First-principles data

HSE06 at r²SCAN's lattice gives Al on Si's site next to P on Si's site in 3C-SiC in F-43m (3C polytype, charge 0, Cs symmetry) an average distance between the defect P atom and 4 neighboring C atoms of 1.815 Å.